{"formula": "Ti6HfTa2In3", "sg": "Cmmm", "xc": "HSE06", "E_f [eV atom⁻¹]": -0.12}
{"formula": "Zr4RuCu", "sg": "Cmmm", "xc": "MACE-MPA-0 (machine-learned potential)", "E_f [eV atom⁻¹]": -0.27}
{"formula": "CaMg2Ga2", "sg": "I4/mmm", "xc": "PET-OMat-S (machine-learned potential)", "E_f [eV atom⁻¹]": -0.31}
{"formula": "Cu6AlGa", "sg": "P-6m2", "xc": "r²SCAN+SOC", "E_f [eV atom⁻¹]": -0.15}